Calculated properties

crystal & symmetry & system & functional & vacuum work function [eV] \\
\hline
orthorhombic Rh6 Sc5 Zr1 & Cmmm & (010) face, 20.2 Å thin film & DFT-r2SCAN & 3.9 \\
tetragonal Au1 Nb8 & I4/mmm & (100) face, 19.3 Å thin film & DFT-HSE06 & 3.8 \\